With PET-MAD-S 1.6 (machine-learned potential), we obtain for MgIn2Se4 in I-42m (+0.8% biaxial strain in the (110) plane) an average volume per atom of 29.0 Å^3/atom.
Calculations on Pb2SnSe2Te in P-3m1, trigonal with r2SCAN yield a lowest ω_opt(Γ) (< 0 if imaginary) of -37.15 cm⁻¹.
Calculations on AuCu3-type YPd3 with TM yield a DOS within ~0.2 eV of EF of 0.553 states/eV per atom and a mean Fermi velocity ⟨vF⟩ of 4.159 10⁵ m/s.
With r2SCAN, we obtain for Cd2HgZnSe2S2 in Pmm2 a maximum phonon frequency at Γ (simulation cell) of 294.8 cm⁻¹ and a ΔE_mix vs. Pmm2 Cd2HgZnSe4 and Pmm2 Cd2HgZnS4 of 8.351 meV per atom.
Calculations on La2N in P-3m1 with SevenNet-l3i5 (machine-learned potential) (remark: doubtful: it relaxed to a cell whose proportions differ from the given one's by over 8%) yield a C44 of 7.79 GPa and a Poisson's ratio νH in the Hill approximation of 0.407.
With DD-r²SCANH, we obtain for ordered PbCaI0.5Br3.5 in Cm, monoclinic a computed energy gap of 4.84 eV.
With PBEsol, we obtain for Nb2TiCN2 in I4/mmm, tetragonal (remark: without LO-TO splitting) a maximum zone-center phonon frequency (no LO-TO splitting) of 721 cm⁻¹.
Calculations on ordered Hf0.5Zr1.5P in I4mm, tetragonal with HSE06 yield a lowest ω_opt(Γ) (< 0 if imaginary) of 103.0 cm⁻¹.
With PBEsol+D3(BJ), we obtain for Ag2CuSbSe4 in I-42m, tetragonal (on the lattice of Ag2CuSbS4) a DOS within ~0.2 eV of EF of 0.169 states/eV per atom.
Calculations on NaBaAgSnS4 in I-4 (at 1 GPa) with r2SCAN yield a computed smallest direct gap of 2.132 eV.
Calculations on In2GaAs2Sb in P3m1, trigonal (+0.8% uniaxial strain along [0001]) with TM (remark: doubtful: the cell isn't fully relaxed) yield an average volume per atom of 28.3 Å^3/atom.
Calculations on Ba2ZrTiO6 in Fm-3m (-0.75% uniaxial strain along [111]) with r2SCAN yield an ε(0) of 113.6.